Calculated properties

At the DFT (PBE) level, the hafnium titanium vanadium nitride Hf2TiVN4 (P2/m) shows a ΔEf of -1.48 eV atom⁻¹.

At the DFT (PBEsol) level, the hafnium titanium vanadium nitride Hf2Ti2VN5 (C2/m) shows a ΔEf of -1.79 eV atom⁻¹.

At the DFT (PBE) level, TaNbAsP (Imm2) shows a ΔEf of -0.80 eV atom⁻¹.

At the PBE+D3 level, B3Ba3CaF3Mg2O9 (R3) shows a ΔEf of -2.99 eV atom⁻¹.